First-principles data

N on an O site at the (011) twin boundary of monoclinic HfO2, substituting on the most compressed O site, charge -1, one solute atom per 1.13 nm² | r²SCAN (remark: not checked against measurements; no finite-size charge correction; the two grains differ in potential) | segregation energy relative to a substitutional site in bulk HfO2 (negative = favorable segregation) -0.19 eV
oxygen vacancy near the HfO2/GaN(0001) interface, 1.9 Å into the amorphous HfO2 from interface 2, the N face, (000-1), of GaN against HfO2, at a site bonded to 2 Hf, Fermi level at the VBM of GaN, against O2 molecules | HISS (remark: one site in one model; not checked against measurements) | ΔHf (q = +1) 2.44 eV | ΔHf (q = 0) 6.28 eV | ΔHf (q = -1) 10.20 eV | ΔHf (q = -2) 14.49 eV
amorphous InGaZnO_x (In/Ga/Zn molar ratio 4/1/1), O atom (bonded to 3 In; to 4 In without the defect; 3.34 Å from the defect) at two interstitial H from a split H2 (charge 0; as one H on metal and a hydroxyl; the metals nearest to either H are In at 1.8 Å, In at 2.6 Å, In at 2.6 Å, In at 2.6 Å and In at 2.7 Å) | LAK on r2SCAN geometries (remark: such values missed their lab check; a learned potential made the glass) | ¹⁷O QCC (C_Q) 2.23 MHz
amorphous InGaZnO_x (In/Ga/Zn molar ratio 2/3/1), Ga atom (bonded to 5 O at 1.85 to 2.14 Å), defect-free, quenched sample 3 | LAK on r2SCAN geometries (remark: such values missed their lab check; a learned potential made the glass) | C_Q (e²qQ/h) of ⁷¹Ga -14.6 MHz
Sn_4 cluster adsorbed on Ag(111), lowest form found, unreacted with the surface | GGA-PBEsol (remark: the same calculation in r2SCAN+rVV10 missed its lab check; the program warned about an electronic state) | per-atom atomization energy of the supported cluster, to free atoms and the bare surface 3.77 eV
N vacancy near the interface of Si3N4 deposited on the polar faces of GaN, 1.2 Å into the amorphous Si3N4 from interface 1, the Ga face, (0001), of GaN against Si3N4 | HISS (remark: one site in one model; a metastable level in HSE06; the same calculation in HSE06 missed its lab check) | +3/+2 trap level above the GaN valence band edge 1.60 eV
amorphous Ga-Zn oxide (Ga:Zn = 1:1), Ga atom (bonded to 4 O; 2.60 Å from the defect) at interstitial H (charge -1; as a hydroxyl; nearest metals Zn at 2.4 Å, Ga at 2.5 Å, Ga at 2.6 Å, Zn at 2.6 Å and Ga at 2.9 Å) | r²SCAN (remark: such values missed their lab check; a learned potential made the glass; metals trap two of the electrons) | C_Q (e²qQ/h) of ⁷¹Ga 18.8 MHz | quadrupolar asymmetry parameter ηQ 0.40
reconstructed, unterminated β-Si3N4(0001) slab, one impact of a neutral 5 eV Cl atom, incident along the normal, on a line that passes 1.78 Å from N 0.8 Å below the top and 0.46 Å from Si 1.9 Å below the top, slab at 0 K, depths below the host's highest atom, negative above it | r2SCAN molecular dynamics (remark: the total energy wasn't well conserved; one trajectory, not a mean) | slab KE at t = 80.2 fs 1.38 eV | slab KE at t = 97.5 fs 2.31 eV | slab KE at t = 115 fs 2.71 eV | slab KE at t = 136.6 fs 2.68 eV | slab KE at t = 189.9 fs 2.21 eV | slab KE at t = 232 fs 1.43 eV
α-Al2O3 [No. 167], copper interstitial defect (Cu_i), net spin 1 μB at charge 0 and 0 μB at charge -1, in a metastable form at charge -1 | HSE (remark: one charge is never the lowest (negative U); such energies were too low in their lab check) | vertical photoionisation energy for electron release from charge state -1 2.40 eV | vertical transition energy for radiative hole capture, initial charge state -1 5.72 eV
reaction Pt(acac)2(g) + 3/2 SiH4(g) → Pt(s) + 3/2 SiH3OC(CH3)(CHC(CH3)(O))(g) + 1/2 CH3C(CH2)OH(g) + 1/4 C2H4(g) + 1/2 HCHO(g), acac: acetylacetonate | ωB97M-V with measured sublimation enthalpies (remark: this method missed its lab check) | enthalpy of reaction at 298 K -1.77 eV
wurtzite GaN [P63mc], Li on Ga's site next to O on N's site, charge 0, spin 1/2, about Cs symmetry, nucleus: N with 4 Ga at 1.95 to 1.96 Å, 2.99 Å from the atom with the most spin, mean of 2 alike | HSE | ¹⁴N Fermi contact hyperfine constant 3.96 MHz | ¹⁴N dipolar HFCC A_dip (A∥ = A_iso + 2A_dip) 2.53 MHz | CQ(¹⁴N) 0.23 MHz | electric field gradient asymmetry parameter 0.27 | site spin magnetisation (Voronoi-cell integration) 0.044 electrons | s-orbital spin population in the atom's PAW sphere 0.002 electrons
heterostructure of SiO2 on 4H-SiC with (1-100) substrate orientation, Si atom (bonded to 3 C at 1.83 to 1.88 Å and 1 Si at 2.25 Å; bonded to the added Si; 1.3 Å into the 4H-SiC from the interface) at Si on C's site (charge 0; 0.2 Å into the amorphous SiO2 from the interface) in a stack | PBEsol ΔSCF on HSE06 geometries (remark: atoms' shifts narrowly missed their lab check; one small model of the interface; the frozen core made Si's shifts 12% too large in test molecules) | shift in the silicon 2p core-electron binding energy from its mean inside the pristine 4H-SiC -0.64 eV | Si 2p binding energy shift due to initial-state effects, relative to the line averaged over the 4H-SiC interior before the defect is introduced -0.61 eV | total minus initial-state Si 2p core-level shift, both referenced to the mean line inside defect-free 4H-SiC -0.03 eV
single W adatom on Cu(100) covered by one pseudomorphic Zn layer | transition-state theory on PBEsol with r2SCAN+rVV10's prefactor (remark: not checked against measurements; the adatom is metastable, as it's lower once it enters or rearranges the surface; functionals disagree on its spin; the added element's arrangement is assumed; the prefactor is assumed, and may be tenfold off; only a scale, as the barrier is under 3 kT) | kex per path, adatom ↔ surface atom (T = 400 °C) 1.8e+11 s⁻¹
Mg atom inserted into amorphous HfO2, charge +2, mean over cells | r²SCAN (remark: a learned potential made the glass) | Bader charge on the magnesium (Mg) atom before migration 1.75 e | net spin moment at the initial site of the migration path 0.0 Bohr magnetons | minimum Mg–neighbour separation at the beginning of the migration path 1.95 Å | strain energy of the glass in the initial state of migration 1.99 eV
bare monoclinic ZrO2(-111), surface Zr atom (bonded to 6 O, and to I of the adsorbate; 1.3 Å below the adsorbate-free surface's top heavy atom) beside reacted HI (split into I (on Zr) and H (on O)), coverage 0.75 per nm² | r2SCAN ΔSCF on r2SCAN+rVV10 geometries (remark: its lab check passed, but had no case like this; its calibration, in a metal, may not carry over; other products may be lower; less sure for a transition metal in a compound) | binding energy Eb of the zirconium 3d5/2 level with respect to the vacuum level of the surface without adsorbates (calibrated to one measured line) 186.68 eV
α-cristobalite-type SiO2(101) with a surface fluorine concentration of 4.9 × 10¹⁸ atoms m⁻², F atom (in CF2; bonded to C; one of 2 alike) of reacted CF2 (turned into CF3 (with F from the slab, on Si)), coverage 0.61 per nm² | r2SCAN on r2SCAN+rVV10 geometries (remark: other products may be lower) | initial-state Bader charge of F (no core hole) -0.66 e | Bader charge on F in the core-hole state, including the charge of the hole 0.07 e | core-hole-induced increase in the adsorbate's Bader electron count (overestimates CT) 0.22
Ir(cyclo[CCHCHCHCH])(CO)2* → Ir(CO)2* + cyclo[CCHCHCHCH]* on the Al/Ir-terminated IrAl(110) surface | harmonic transition-state theory on r2SCAN+rVV10//rev-vdW-DF2 (remark: the same calculation in rev-vdW-DF2 missed its lab check on barriers; an adsorbate's ring lies on the surface, and has nearly left its metal) | log10 k_fwd (s⁻¹) at 200 °C 1.3 | log10 k_fwd (s⁻¹) at 300 °C 3.4 | log10 k_fwd (s⁻¹) at 400 °C 4.9
inward migration of H at the Al3Ta(110) surface with Al termination, 1.4 H atoms/nm², from its most stable site up to 2.15 Å deep to that 2.15 to 5 Å deep | BEEF-vdW on rescaled rev-vdW-DF2 geometries (remark: not checked against measurements; a lower minimum on the outer side makes the barrier from there higher; not the effective barrier, as the route passes a lower minimum that would trap the atom) | saddle-point energy relative to the initial site, ZPE not included 0.36 eV
PtAl2 [No. 225], gold substitutional on aluminum (Au_Al), rich limits set by the pure elements or spontaneous vacancies, ignoring other compounds | RPBE on r2SCAN geometries (remark: not checked against measurements) | heat of solution of bulk gold at the Pt-rich limit -0.10 eV | heat of solution of bulk gold at the Al-rich limit 1.22 eV
zinc blende GaP, defect pair of a nitrogen substitutional on phosphorus and a hydrogen interstitial defect (N_P–H_i), charge 0, spin 1/2, about C3v symmetry, nucleus: P with 4 Ga at 2.36 Å, 4.32 Å from the atom with the most spin, mean of 3 alike | PBEsol on HSE06 geometries (remark: the isotropic part lacks core polarization; in a test radical the isotropic part was over 25% off the all-electron value) | A_iso(³¹P) -2.47 MHz | axial hyperfine parameter b of phosphorus-31 (with A∥ = a + 2b) 0.41 MHz
aqueous Al–As oxidation reaction between Br2 and the Al(OH)2(H2O)–AsH2 molecular cluster model of AlAs, 3 further explicit waters, etchant at 1 mol/L, multistep oxidation | PBE0-D3(BJ)/SMD//B3LYP-D4 (remark: this method missed its lab check; no saddle was found, so a constrained structure stands in for it; in ωB97M-V/SMD it lies below a neighboring minimum, so is no barrier from that side; includes the metal's uptake of water; the metal may hold too few waters) | ΔG(TS1) relative to the separated reactants, As-Br bond forming and Br-Br bond breaking, 25 °C -3.2 kJ/mol | ΔG‡(TS2) with respect to the separated reactants for As–O bond formation at 25 °C -204.3 kJ/mol
w-AlN, defect pair of a beryllium substitutional on aluminum and a lithium substitutional on aluminum (Be_Al–Li_Al), charge -1, spin 1, about C1 symmetry, nucleus: Al with 4 N at 1.87 to 1.91 Å, 4.58 Å from the atom with the most spin | PBEsol on HSE06 geometries (remark: the isotropic part lacks core polarization) | ²⁷Al isotropic hyperfine coupling constant -9.10 MHz | axial part b of the aluminum-27 hyperfine interaction (A∥ = A_iso + 2b) 0.36 MHz
HfZrO4 [No. 7], defect pair of a scandium substitutional on hafnium and a hydrogen interstitial defect (Sc_Hf–H_i), polar orthorhombic phase, Hf and Zr in alternate (001) planes, charge +1, spin 1/2, about C1 symmetry, nucleus: Zr with 7 O at 2.02 to 2.28 Å, 2.28 Å from the atom with the most spin | PBEsol on HSE06 geometries (remark: the isotropic part lacks core polarization) | b(⁹¹Zr) (axial hf coupling, A∥ = a + 2b) 0.38 MHz
anatase TiO2 with 1 Pb for Ti and 2 F for O in 16 formula units, lowest arrangement found, stress-free, space group P-4m2 | r2SCAN+rVV10 (remark: not checked against measurements) | fraction of O character at the top of the valence band 0.61 | fraction of Pb character at the top of the valence band 0.28 | fraction of Ti character at the top of the valence band 0.10 | titanium character of the conduction-band-edge states 0.98